Simulation summary

rearranged form of bare monoclinic HfO2(001), then modified (O replaced by 2 Cl: 5.7 per nm²), recoil ejection of HfCl4 from the surface, kick along the outward normal to the group HfCl4 as a whole with ligands that it shared with its neighbours, which has 2 Hf-O and 3 Cl-Hf bonds to the surface and whose Hf lies 2.26 Å below the highest atom, 1.06 nm² cell at 0 K / r2SCAN / mean Hf–O anchoring bond length, pre-kick 2.04 Å / mean Cl–Hf anchoring bond length, pre-kick 2.62 Å / pre-kick mean Hf-Cl bond length in the group 2.47 Å / net Bader charge on the group before the kick -0.12 e / pre-kick Bader charge of the kicked Hf 2.47 e / average QTAIM charge of the Hf atoms directly bonded to it before the impulse 2.56 e